DFT (PBEsol) gives the point defect S_F (1-fold site) in TlAlF4 (thallium tetrafluoroaluminate) (I4/mcm) (1 in every 16 substituted) a largest single-site spin moment (m_max) of 0.317 μB. In experiments on ZnSe0.5Te0.5 (alloy, F-43m), the band gap is 2.3 eV. HSE06@PBE gives Zn2TeSe (Pmc21) a theoretical band gap Eg of 2.02 eV. r2SCAN meta-GGA predicts that the (10-11) facet of ilmenite nickel titanium trioxide (R-3) (8.4-Å-thick slab) has an E_surf of 1.47 J/m². DFT (PBEsol) predicts that the neutral point defect Va_Ge in Ge1 N4 Si2 (P2_1/m) (28 atoms per supercell, pure elements as reference) has a defect formation enthalpy ΔHf of 9.43 eV.